Simulation summary

| crystal | symmetry | case | method | remark | result | lab value |
|---|---|---|---|---|---|---|
| gaseous Mg(EtCp) | - | name: (ethylcyclopentadienyl)magnesium | ωB97X-D3(BJ) | - | shortest centre–ligand Mg–C bond distance 2.340 Å; longest centre–ligand distance r_max(Mg–C) 2.352 Å | - |
| tetragonal (P42/nmc) HfO2 with Sc on 9.38% of the cation sites and P on 9.38% of the cation sites | - | stress-free, one quasi-random Hf26Sc3P3O64 cell | r2SCAN+rVV10 | the tetragonal cell is distorted, and is tetragonal only on average | effective coordination number of scandium 6.0; mean bond length at Sc sites 2.124 Å; effective coordination number of hafnium 6.2; mean bond length at Hf sites 2.112 Å; effective coordination number of phosphorus 4.0; mean bond length at P sites 1.561 Å | - |
| Ir(111), with a quarter layer of O in fcc hollows (2×2) | - | N atom (bonded to 2 C and Zr; N-C 1.37 to 1.45 Å, N-Zr 2.15 Å; one of 2 alike) of intact adsorbed ZrCp(NMe2)3, coverage 0.98 per nm² | r2SCAN on r2SCAN+rVV10 geometries | - | Q_Bader of N (ground state) -1.29 e; Bader charge of N with the core hole (hole charge included) -1.24 e; increase in the adsorbate's Bader electron population with the core hole (an overestimate of the charge transfer) 0.67 | - |
| TiSi2 | Fddd | (113) surface, outer planes as cut: Si/Si/Ti/Ti at depths of 0.0/0.6/0.8/1.4 Å, axes: 4.8 × 8.3 × 8.5 Å | r2SCAN+rVV10//rev-vdW-DF2 | not checked against measurements | work function φ 4.60 eV | TiSi2 (Fddd): work function 4 eV (approximate mid-value of reported values) |
| Si on Hf's site in a stack of monoclinic HfO2(001) between TaN(001) electrodes | - | N = 7.5×10¹³ cm⁻², 2.5 Å from the electrode's outermost plane at interface 1, site with 1 N and 6 O bonds | DFT-r2SCAN | one site in one model | electron transfer to the electrode from the defect (QTAIM/Bader), number of electrons 0.15; nearest-neighbor distance of the Si atom, to O 1.65 Å; charge state of the Si atom by Bader charge partitioning 3.21 e | - |
| the gas-phase dissociation MoCl3(PMe3) → MoCl3 + PMe3 | - | - | PBE0-D3(BJ)//ωB97X-D3(BJ) | not checked against measurements; a ground state's spin is unsure | BDE(0 K) 1.56 eV | - |
| beta-Si3N4 | P63/m | Si_i center, μ_tot(q = +2) = 0 μB, μ_tot(q = +1) = 1 μB | DD-r2SCAN | other motions may carry the capture; such barriers missed their lab check, and real ones can be far lower | non-radiative hole-capture barrier by Marcus theory, starting from charge state +1 1.22 eV | - |
| single gas-phase pair of neutral Se and Rb atoms | - | lowest-lying state found, measured from the free-atom dissociation limit | scalar-relativistic Hartree-Fock | not checked against measurements | interaction energy ΔE_int at 0.3 Å 8088.6 eV; interaction energy ΔE_int at 0.35 Å 5472.0 eV; interaction energy ΔE_int at 0.4 Å 3806.8 eV; interaction energy ΔE_int at 0.45 Å 2719.3 eV; interaction energy ΔE_int at 0.5 Å 2013.4 eV; interaction energy ΔE_int at 0.6 Å 1121.0 eV | - |
| bare Ru(0001) | - | reaction HfCl4 → HfCl3* + Cl* at a full inhibitor layer of pivalic acid (bound by tBuCOOH → C5H9O2* + ½ H2; 3.8 per nm²), less one molecule per cell,, 1.57 nm² cell | r2SCAN+rVV10 | the inhibitors move aside, over an unknown barrier | Hf–Cl distance between the reacting atoms in the transition state 3.14 Å; Hf–Ru distance between the reacting atoms in the transition state 2.50 Å; Cl–Ru distance between the reacting atoms in the transition state 2.55 Å | - |
| short-circuited Ir(111)/Hf0.5Zr0.5O2(001)/Ir(111) capacitor with a polar Pca2_1 film | - | film thickness 8 cation planes, chemically ordered alloy, face-centered cubic iridium strained in-plane to match the film, atomically sharp interfaces, single-domain state, P measured from cubic fluorite | LDA on r2SCAN+rVV10 geometries | not checked against measurements; the electrode is strained by up to 6.7% | E_⊥ in the film (normal to the film plane, negative if opposing P) 0.5 MV/cm | - |
| wurtzite AlN doped with 41.7% Sc on the cation sites, with the dopants aligned in continuous columns along the c axis | - | Al28Sc20N48 periodic cell, no epitaxial constraint, relaxed lattice, free of domain walls | r2SCAN+rVV10 | - | e33 2.98 C m⁻²; e31 -0.82 C m⁻²; e15 -0.22 C m⁻²; piezoelectric stress constant e31,f of a clamped thin film -3.04 C m⁻² | - |
| amorphous In-Ga-Zn oxide (In:Ga:Zn = 1:2:1) | - | O atom (bonded to 3 Ga; 2.94 Å from the defect) at an O vacancy holding one H (charge -1; as H on metal; the missing O was bonded to 3 Ga; nearest metals Ga at 1.4 Å, Zn at 2.0 Å, Ga at 2.3 Å, Zn at 3.0 Å and Ga at 3.2 Å) | LAK on r2SCAN geometries | such values missed their lab check; a learned potential made the glass; metals trap two of the electrons, and in HSE06 such forms are almost never as stable as charge +1 | ¹⁷O quadrupole coupling C_Q (eQV_zz/h) 5.12 MHz | - |
| hydrogenated amorphous silicon, with 10% H (modelled as H12Si108) | - | reaction Si-Si + NH3 → Si-NH2 + H-Si of one molecule with one Si-Si bond, at one 2.36 Å bond picked as typical, with the attacked Si bonded to 4 Si, and the leaving Si to 4 Si at angles of 88°, 102° and 111° to the bond | PBE0-D3(BJ) on r2SCAN+rVV10 geometries | a learned potential made the glass; a higher saddle may lie on the way | calculated zone-centre energy gap of the cell at the reaction's saddle point 2.23 eV | - |
| perovskite (SrTiO3)_8 containing 6 substitutional Ba at Sr positions | - | one quasi-random cell, stress-free, space group Cm, pseudocubic axes a ≤ b ≤ c, single domain at 0 K and fixed strain | r2SCAN+rVV10 with PBEsol's Born charges and ε∞ | this method missed its lab check; functionals disagree over twofold along one direction; the cell is polar, so this may be a frozen ferroelectric's response; omits the quantum motion that keeps real SrTiO3 non-polar | lowest eigenvalue of ε(0) 39.8; median eigenvalue of the static permittivity tensor ε_s 78.6; largest principal component of the total (electronic + ionic) static dielectric tensor 89.7 | - |
| NaZnSb | P4/nmm | r2SCAN structure | LAK + Boltzmann transport with a constant mean free path | not checked against measurements; its Fermi surface is small, so slight doping could change this greatly; it has a gap, or nearly one, in some functional, so may be no metal | [ρ(B) − ρ(0)]/ρ(0) (orbital, B ⊥ J, mean of three axes, Bλ = 100 T nm) 7.6 %; [ρ(B) − ρ(0)]/ρ(0) (orbital, B ⊥ J, mean of three axes, Bλ = 1000 T nm) 170 %; longitudinal Lorentz-force magnetoresistance Δρ/ρ_0 (three-axis mean, B × mean free path = 100 T nm) 2.4 %; longitudinal Lorentz-force magnetoresistance Δρ/ρ_0 (three-axis mean, B × mean free path = 1000 T nm) 13 % | - |
| rutile TiO2 with 1 Zn for Ti and 1 W for Ti in 8 formula units | - | lowest arrangement found, stress-free, space group Cm, the ideal rutile cell's axes a ≤ b | DFT (LDA) | not checked against measurements; functionals give different space groups; the cell is polar, so this may be a frozen ferroelectric's response; undoped rutile TiO2 comes out much too soft; includes local shifts around the defects | ionic polarisation using formal charges 8.7 μC/cm2 | - |
| an extra H atom in amorphous Mo2C | - | in one cell, at the highest saddle of the easiest endless path, with nearby atoms Mo 1.74, Mo 1.77, Mo 1.77 Å away, without zero-point energy | PBEsol on rescaled r2SCAN geometries | not checked against measurements; for H in metallic glasses such barriers are mostly above the measured ones; a learned potential made the glass | activation energy of permeability (per atom, from H2 gas) 0.47 eV; E_a,diff 0.85 eV | - |
| hydrogen-terminated silicon (100)-(2×1) with one hydrogen atom at each end of every dimer | - | band of the bend of CH bonded to two C and Hf (mixed with the C-C stretch of CH bonded to two C and Hf; the highest in wavenumber of 6 such; 2 modes per cell) at the reacting site after the step Si-H* + HfCp(NMe2)3 → Si-Hf(C5H5)(NMe2)2* + HNMe2, 1.2 nm² supercell | rev-vdW-DF2 | the product may have lower forms | intensity-weighted average harmonic wavenumber 1423 cm-1 | - |
| clean AlN(10-10) | - | S atom (in F3S; bonded to 3 F, and to N of the surface) of reacted SF6 (split into F3S (on N) and 3 × F (on Al)), areal coverage of 1.08 per square nanometer | r2SCAN on r2SCAN+rVV10 geometries | other products may be lower; less sure, as electrons probably drifted into a level that the hole pulls down | Bader charge of S with the core hole (hole charge included) 2.62 e; increase in the adsorbate's Bader electron population with the core hole (an overestimate of the charge transfer) 1.21 | - |
| C on an interfacial Si site (coincidence interface, Si-terminated CoSi2(111) / Ru(0001)) | - | solute replaces Si, solute–interface distance 0.9 Å, concentration 1 atom per 0.86 nm², surface meshes matched 7:13, azimuthal rotation 5.2°, epitaxial strains in Ru of 2% and 2% | DFT-r2SCAN | not checked against measurements; an idealized interface, with no sites tried inside the Ru | segregation energy relative to a substitutional site in bulk CoSi2 (negative = favorable segregation) -1.00 eV | - |
| individual Au atom on free-standing graphene with a pore-6 defect (six atoms of one ring removed) and 6 O substitutionals on the rim sites | - | - | r2SCAN+rVV10 | this method missed its lab check | maximum binding energy over all sites, relative to the free atom (positive = bound) 0.66 eV; energy relative to bulk Au at its deepest site 3.15 eV; ΔE at the most stable site, relative to an adatom on the defect-free sheet -0.16 eV | - |
| the reaction cyclo[C(C)CHCHCHCH]* + O* → cyclo[C(C)CCHCHCH]* + OH* on Rh(211) | - | - | harmonic transition-state theory on r2SCAN+rVV10//rev-vdW-DF2 | the same calculation in rev-vdW-DF2 missed its lab check on barriers; the slab's lower magnetic state isn't used | log10 of the forward rate coefficient in s⁻¹ per surface site at 200 °C, for unit coverages of the reactants -1.1; log10 of the forward rate coefficient in s⁻¹ per surface site at 300 °C, for unit coverages of the reactants 1.4; log10 of the forward rate coefficient in s⁻¹ per surface site at 400 °C, for unit coverages of the reactants 3.1; log10 of the reverse reaction rate per site in s⁻¹ at unit coverages and 300 °C 0.5 | - |
| H interstitial in an amorphous Ga-Zn mixed oxide (Ga:Zn = 1:5 by moles of metal) | - | N = 150 atoms, sample 4 | DFT-HSE06 | a learned potential made the glass; the activation energy is too high, to judge by measurements | percolation barrier for migration, referenced to the deepest site, charge +1 1.03 eV | - |
| NbAl3 | I4/mmm | off-center F on the Al site, Al on 4d in the ideal crystal, tetragonal D0_22 polymorph | DFT-PBEsol | not checked against measurements | formation energy above that of the most favorable F site, at the Al-rich extreme where the formation energy of a native defect falls to zero 3.77 eV; formation energy above that of the most favorable F site, at the Nb-rich extreme where the formation energy of a native defect falls to zero 0.27 eV; E_f − E_f,min for F sites at mid-range chemical potentials 1.72 eV | - |